First-principles data

* GaP, gallium on the phosphorus site (Ga_P), charge 0, spin 1, about C3v symmetry, nucleus: P with 4 Ga at 2.36 to 2.37 Å, 3.86 Å from the atom with the most spin, mean of 6 alike: PBEsol on HSE06 geometries (remark: the ground state is unsure; the isotropic part lacks core polarization; in a test radical the isotropic part was over 25% off the all-electron value) isotropic ³¹P hyperfine coupling constant 30.4 MHz, b(³¹P) (A∥ = a + 2b) 11.5 MHz
* InP, phosphorus–phosphorus complex (P_In–P_In), charge +1, spin 1/2, about C1 symmetry, nucleus: P with 3 P at 2.24 to 2.27 Å, part of the defect, 5.02 Å from the atom with the most spin: HSE06 (remark: this charge is never the stable one; the isotropic part lacks core polarization) isotropic ³¹P hyperfine coupling constant -10.6 MHz, b(³¹P) (A∥ = a + 2b) 1.23 MHz